DFT results

Calculations on Hf-site Ni in baddeleyite-type HfO2 (charge -2, spin 1, about C1 symmetry, nucleus: Ni with 4 O at 1.97 to 2.20 Å, part of the defect and with the most spin) with DD-PBE0 on HSE06 geometries (remark: transition-metal guests' couplings missed their lab check; the orbital term is left out, and may be large) yield a b(⁶¹Ni) (A∥ = a_iso + 2b) of 4.09 MHz.